DFT results

[PET-OMAD-S (machine-learned potential)] rhombohedral Mo4Te3 (R-3m), +1.6% equibiaxial strain in (0001): V/N = 19.4 Å^3/atom
[Stillinger-Weber (force field)] trigonal CdZn5S6 (P3m1), -1.5% equibiaxial strain in (0001): E(ε) − E(0) = 3.101 meV atom⁻¹, average in-plane stress (σ_xx + σ_yy)/2 (tensile > 0) = -1.579 GPa